Simulation summary

r2SCAN meta-GGA gives the (102) surface of L10 FePt (P4/mmm) a work function Φ of 4.2 eV.
r2SCAN meta-GGA gives TiV₄MnRu₂ (101) (P4/mmm, no. 123) a work function Φ of 3.5 eV.
r2SCAN meta-GGA predicts that the (001) surface of Na3Li2Cu5O6F2 (P21/m) has a work function Φ of 3.6 eV.
r2SCAN meta-GGA gives Sc₅AgPb₃ (112̄2) (P6₃/mcm, no. 193) a work function Φ of 3.8 eV.
DFT (PBEsol) predicts that Hf₆Sn₃C₄ (0001) (P6₃/mmc, no. 194) has a work function Φ of 5.0 eV.
r2SCAN+rVV10 gives the (100) surface of CoIn3 (P42/mnm) (no spin) a work function Φ of 4.3 eV.
r2SCAN meta-GGA predicts that Sc₆Al₂N (111) (Fm3̄m, no. 225) has a work function Φ of 3.8 eV.
r2SCAN meta-GGA gives ordered Ba₀.₅Sr₀.₅RuRhAs₂ (001) (P4̄m2, no. 115) a work function Φ of 1.5 eV.
r2SCAN+rVV10 gives BiIn₃Te₂ (211) (I4/mmm, no. 139) a work function Φ of 4.4 eV.
r2SCAN meta-GGA predicts that Zr₆Ga₂C (011) (P2₁/c, no. 14) has a work function Φ of 4.0 eV.
r2SCAN+rVV10 gives the (111) surface of Cs (Im-3m) a work function Φ of 2.0 eV. In experiments on it, the work function is 1.9 eV (bcc, single crystal, (111) face).
r2SCAN+rVV10 predicts that the (101) surface of Ba5Ge3O (P4/ncc) has a work function Φ of 2.0 eV.
r2SCAN+rVV10 gives the (11-1) surface of BaCuN (C2/c) a work function Φ of 1.9 eV.
r2SCAN meta-GGA predicts that PdPt₃Pb₄ (101̄0) (P3̄m1, no. 164) has a work function Φ of 4.1 eV.
r2SCAN meta-GGA predicts that IrGe₂ (311) (Cmce, no. 64) has a work function Φ of 4.7 eV.
r2SCAN meta-GGA gives Ti₄CoBe₃ (101̄1) (R3̄m, no. 166) a work function Φ of 3.9 eV.
r2SCAN meta-GGA predicts that Sc₂Fe₃Co (210) (P4₃32, no. 212) has a work function Φ of 3.5 eV.
r2SCAN meta-GGA gives TaVC₂ (101̄4) (R3̄m, no. 166) a work function Φ of 3.9 eV.
r2SCAN meta-GGA predicts that B2 PdBe (211) has a work function Φ of 4.6 eV.
r2SCAN+rVV10 gives Sc₅Te₈ (111̄) (C2/m, no. 12) a work function Φ of 5.5 eV.
r2SCAN meta-GGA predicts that the (10-12) surface of HfW4C5 (P63/mmc) has a work function Φ of 4.9 eV.
DFT (PBEsol) predicts that Nb₆O (131̄) (C2/m, no. 12) has a work function Φ of 4.5 eV.
r2SCAN meta-GGA gives the (0001) surface of AcThB4C2 (R-3m) a work function Φ of 2.6 eV.
DFT (PBEsol) gives Hf₅Ir₃B (0001) (P6₃/mcm, no. 193) a work function Φ of 3.6 eV.